Computed values

Formula, System, Method, Remark, ¹⁷O C_Q [MHz], EFG tensor asymmetry
"InGaZnO4 (amorphous, low density, 5.24 g/cm³)", "O atom (bonded to 1 In, 1 Ga and 1 Zn; 3.97 Å from the defect) at an O vacancy holding one H (charge -1; as H on metal; the missing O was bonded to 2 Ga and 1 Zn; nearest metals Ga at 2.0 Å, Ga at 2.2 Å, In at 2.6 Å, Zn at 2.6 Å and Ga at 3.3 Å)", r2SCAN, "such values missed their lab check; a learned potential made the glass; it may ionize in a larger cell; metals trap two of the electrons, and in HSE06 such forms are almost never as stable as charge +1", 4.86, 0.54